Calculated properties

gas-phase MoCl₂(OH) fragmentation yielding MoCl₂ and OH by PBE0-D3(BJ)//ωB97X-D3(BJ) (remark: not checked against measurements) -> bond dissociation energy at 0 K 4.18 eV